Calculated properties

silicon (amorphous, hydrogenated, 10 at.% H, cell formula H$_{12}$Si$_{108}$), reaction Si-H + H2O → Si-OH + H2 of one molecule with one Si-H bond, lowest found in a search over such bonds by rev-vdW-DF2 on r2SCAN+rVV10 geometries (remark: barely checked against measurements; a learned potential made the glass; some cells of the glass have a lower form; probably about 0.2 eV too low, to judge by coupled cluster on molecules) => energy of the transition state with respect to the separated reactants (free molecule and glass) 1.06 eV
reaction Ti(N(CH3)2)2(Cp)* → Ti(N(CH3)2)2* + (Cp)* on Al-terminated γ-TiAl(110) by harmonic transition-state theory on rev-vdW-DF2 (remark: this method missed its lab check on barriers; the saddle has no imaginary mode on a rigid slab; DFT didn't follow the whole path) => log10 k$_{fwd}$ (s⁻¹) at 200 °C 0.5, log10 k$_{fwd}$ (s⁻¹) at 300 °C 3.0, log10 k$_{fwd}$ (s⁻¹) at 400 °C 4.8, lg(k$_{rev}$/s⁻¹) at 300 °C, site-normalised, unit coverages 5.2
the reaction SiN(CH3)2* → N(CH3)2* + Si* on Mo(321) by RPBE//rev-vdW-DF2 => intrinsic activation energy of the surface step, from the adsorbed reactant 0.42 eV
alpha-moly disilicide by DFT (r2SCAN) (remark: not checked against measurements) => electron-phonon coupling strength λ 0.0888, electron–phonon transport coupling parameter λ$_{tr}$ for current along a 0.0868, λ$_{tr}$ along the c axis 0.0833, logarithmically averaged phonon energy ħω_log 31.4 meV
reaction Nb(N(CH3)2)2* → Nb(N(CH3)2)* + N(CH3)2* on Si-terminated NbSi2(10-12) by rev-vdW-DF2 (remark: this method puts whole depositions too far uphill) => reaction energy E$_{rxn}$, non-interacting separate adsorbates -0.22 eV
gas-phase dissociation BH2(OMe) → BH(OMe) + H by PBE0-D3(BJ)//ωB97X-D3(BJ) (remark: not checked against measurements) => bond dissociation energy at 0 K 4.25 eV
a-InGaZnO (In:Ga:Zn = 4:1:1), O atom (of a hydroxyl; neighbours Zn at 2.08 Å (which has 4 O), In at 2.17 Å (5 O), In at 2.31 Å (5 O); H at 1.009 Å; 1.01 Å from the defect) at interstitial H (charge +1; as a hydroxyl; nearest metals Zn at 2.4 Å, In at 2.5 Å, In at 2.6 Å, In at 2.7 Å and In at 2.7 Å) by HSE06 on r2SCAN geometries (remark: such values missed their lab check; a learned potential made the glass) => nuclear quadrupole coupling constant C_Q of ¹⁷O -3.41 MHz, electric field gradient asymmetry parameter 0.78
clean Ir(111), surface Ir atom (bonded to 9 Ir, and to Cl of the adsorbate; 0.1 Å above the adsorbate-free surface's top heavy atom; one of 2 alike) beside intact adsorbed HfCl4, coverage 0.98 per nm² by r2SCAN on r2SCAN+rVV10 geometries => ground-state q$_{Bader}$(Ir) 0.05 e, Bader charge of Ir with the core hole (hole charge included) -0.10 e
γ-indium(II) selenide [R3m, No. 160], point defect $\mathrm{Al_{i}}$ by hybrid DFT (HSE06) (remark: the guest may have taken a host atom's site; this charge state isn't settled) => r$_{min}$(Al–Se), charge state q = +2 2.41 Å
Al substituting for Zn at the 180° domain wall on (21$\bar{3}$0) in wurtzite ZnO, an IDB* with a kink every 2½ cells, whose step moves those kinks, charge +1, one defect per 89 Å² of wall by LDA on r2SCAN+rVV10 geometries (remark: not checked against measurements) => energy barrier for moving the defect-free domain wall over the same wall area 0.524 eV
Ru(0001) with one hcp-bound O atom per four top-layer Ru atoms (2×2 periodicity), F atom (bonded to C; one of 3 alike) of intact adsorbed CF3COOH, coverage 0.99 per nm² by r2SCAN ΔSCF on r2SCAN+rVV10 geometries (remark: not checked against measurements) => F 1s binding-energy shift excluding final-state relaxation, relative to F bound to C in gaseous CF$_3$COOH and aligned to the vacuum level by adding the adsorbate-free work function 0.26 eV
AlN [P63mc], ordered alloy with Be on 1 of 8 Al sites, wurtzite structure, neutral Al7BeN8 cell of symmetry P3m1, in tension along [0001], other stresses relaxed by RPBE (remark: not checked against measurements; earlier instabilities weren't tested) => relative change in theoretical tensile strength σ$_{th}$ vs. the pure host -22.6 %
step in which surface-bound Al(CH$_3$CH(CH$_2$)CH$_3$)2 and ScBr$_3$ react to leave Al(CH$_3$CH(CH$_2$)CH$_3$)2Br and ScBr$_2$ bound to the (111) face of Al$_3$Sc terminated by aluminum and scandium by optB88-vdW//rev-vdW-DF2 (remark: the same calculation in rev-vdW-DF2 missed its lab check; no saddle was found on the path) => activation energy along the proposed path, from separately adsorbed reactants 0.90 eV
polar orthorhombic (Pca21) ZrO2 with Si on 6.25% of the cation sites and uncompensated vacancies on 3.12% of the O sites, stress-free, one quasi-random Zr30Si2O62 cell, uniform polarization reversal with oxygen crossing the cation planes, through Pbcm by DFT (PBEsol) (remark: not checked against measurements) => ferroelectric switching energy barrier 177.1 meV per formula unit, energy of the polarization-reversed state with respect to the starting state, for a fixed dopant arrangement 39.5 meV per formula unit, ½ΔP on switching, c-axis component 74.4 μC/cm2
a-InGaZnO$_4$ (low density, 4.75 g/cc), O atom (bonded to 1 In, 1 Ga and 1 Zn; 2.71 Å from the defect) at interstitial H (charge -1; as H on metal; nearest metals Ga at 1.6 Å, Ga at 2.0 Å, Ga at 2.8 Å, Zn at 3.3 Å and In at 3.4 Å) by DFT (r2SCAN) (remark: such values missed their lab check; a learned potential made the glass; usually not the lowest form at this charge) => nuclear quadrupole coupling constant C_Q of ¹⁷O 6.11 MHz, electric field gradient asymmetry parameter 0.45
amorphous InZnO_x (In/Zn = 1/1), O atom (bonded to 1 In and 3 Zn; 2.77 Å from the defect) at interstitial H (charge -1; as H on metal; nearest metals Zn at 1.7 Å, Zn at 1.8 Å, In at 2.8 Å, Zn at 2.9 Å and Zn at 3.1 Å) by DFT (r2SCAN) (remark: such values missed their lab check; a learned potential made the glass; usually not the lowest form at this charge) => nuclear quadrupole coupling constant C_Q of ¹⁷O -2.28 MHz, electric field gradient asymmetry parameter 0.80
wurtzite gallium mononitride [P6$_3$mc, No. 186], $\mathrm{V_{Ga}}$–$\mathrm{V_{N}}$ pair, in its lowest form at each charge by DD-r2SCAN (remark: not checked against measurements) => lowest principal value of the elastic dipole tensor for q = -2, E$_F$ = E$_{VBM}$ (positive = expansive) -5.5 eV, intermediate principal value of the elastic dipole tensor (positive = expansive) for charge state -2, Fermi level at the VBM -5.5 eV, largest eigenvalue of the defect force-dipole tensor at charge -2, with the Fermi level at the valence band edge (positive when the defect expands the lattice) 2.7 eV
CoSi$_2$ (cobalt disilicide) [Fm$\bar{3}$m, No. 225], isolated 2.97 nm thick (111) slab, 29 atomic layers, both faces Si-terminated and cut 1.53 Å above the next Si layer by RPBE on rescaled r2SCAN geometries => density of states at the Fermi level 0.391 states/(eV atom)
missing O atom near the interface of amorphous HfO$_2$ with amorphous Al$_2$O$_3$, 0.3 Å into the amorphous Al2O3 from interface 2, at a site bonded to 1 Al + 2 Hf by hybrid DFT (HSE06) (remark: one site in one model; a metastable level; this method missed its lab check; includes rebonding) => vertical defect level above the valence band edge of amorphous HfO$_2$, charge state +1 to 0 4.81 eV, Franck-Condon relaxation energy in charge state 0 after the vertical transition from +1 1.49 eV, vertical defect level above the valence band edge of amorphous HfO$_2$, charge state 0 to +1 1.87 eV, Franck-Condon relaxation energy in charge state +1 after the vertical transition from 0 1.45 eV, mass-weighted distortion ΔQ (+1/0) 5.5 amu^½ Å
non-crystalline SiOCN with 11 atom % H (represented by Si$_{40}$O$_{40}$N$_{18}$C$_{10}$H$_{14}$), reaction Si-N + HF → Si-F + H-N of one molecule with one Si-N bond, at one 1.73 Å bond picked for a low transition state, with the attacked Si bonded to 2 O, 1 N and 1 C, and the leaving N to 3 Si at angles of 107° and 135° to the bond by rev-vdW-DF2 on r2SCAN+rVV10 geometries (remark: the same calculation in r2SCAN+rVV10 missed its lab check on reaction energies; the glass is a bond-switching model; the attacked bond doesn't fully break) => reaction energy ΔE referenced to the isolated molecule and the bare glass, negative if favorable -0.03 eV
aqueous-phase scission of the gallium–arsenic bond in Ga(OH)$_2$(H$_2$O)-AsH$_2$ (a molecular model for GaAs) by the HF$_2$⁻ ion, 3 further explicit waters, etchant at 1 mol/L, a path on which the metal first binds the new group by ωB97M-V/SMD//B3LYP-D4 (remark: this method missed its lab check; the change with temperature is unreliable; the metal has fewer neighbors than in many solids, so may react far more easily than its film; the metal may hold too few waters; ωB97M-V's barriers on metals are below measured ones) => largest free energy barrier at 80 °C measured from the reactants or any preceding on- or off-pathway minimum 87.1 kJ/mol, log10 of the Eyring rate constant per bond (s⁻¹) at 80 °C and 1 M etchant 0.0
dissociative (e,2e) ionization of gas-phase Co(SiH$_3$)(CO) to CO⁺ and neutral Co(SiH$_3$) by B2GP-PLYP-D3(BJ)//ωB97X-D3(BJ) (remark: not checked against measurements) => thermochemical threshold E$_{th}$(0 K) 15.43 eV
gaseous TiCl4(OH2)⁺, doublet, cation of: aquatetrachlorotitanium by ωB97X-D3(BJ) => net atomic charge of titanium in the Hirshfeld scheme 0.47 e, minimum Hirshfeld charge on a single Cl atom -0.01 e, highest q$_{Hirshfeld}$ among the Cl atoms 0.12 e, Hirshfeld charge on the aqua ligand 0.34 e, unpaired spin population on titanium from Hirshfeld analysis 0.00, minimum stockholder (Hirshfeld) spin population at an individual Cl atom 0.00
RuO$_4$ adsorbed on the clean TiN(100) surface, coverage 0.86 per nm², intact by r2SCAN+rVV10 (remark: partly dissociated, with a bond stretched by over 18%) => adsorbate net charge from Bader analysis -2.63 e, change in work function on adsorption (ΔΦ) 1.77 eV